Simulation summary

clean Sc$_2$O$_3$(111), bixbyite (D5_3) structure, reaction Sc* + SiCl4(g) → [1 Si in Sc's place, with 1 Cl adsorbed]* + ScCl3(g) at a top Sc atom (originally bonded to 5 O), in-plane supercell area: 1.67 nm2
functional: RPBE//r2SCAN+rVV10
remark: not checked against measurements
reaction energy of the conversion: -0.86 eV

Al$_2$O$_3$(0001) (α phase, bare surface), reaction Al* + TiCl4(g) → [1 Ti in Al's place, with 1 Cl adsorbed]* + AlCl3(g) at a top Al atom (originally bonded to 3 O), in-plane supercell area: 1.37 nm2
functional: rev-vdW-DF2//r2SCAN+rVV10
remark: not checked against measurements
reaction energy of the conversion: -0.68 eV

(100)-oriented MgO with a clean surface, reaction Mg* + WF6(g) → [1 W in Mg's place, with 4 F adsorbed]* + MgF2(g) at a top Mg atom (originally bonded to 5 O), in-plane supercell area: 1.41 nm2
functional: r2SCAN+rVV10
remark: not checked against measurements; the new atom lies far from the old one's site
reaction energy of the conversion: -0.79 eV

bare amorphous HfO2, reaction Hf* + MoF6(g) → [1 Mo in Hf's place, with 2 F adsorbed]* + HfF4(g) at a top Hf atom (originally bonded to 5 O), 1.19 nm² cell
functional: rev-vdW-DF2//r2SCAN+rVV10
remark: not checked against measurements; one patch of a glass that a learned potential made
reaction energy of the conversion: -3.38 eV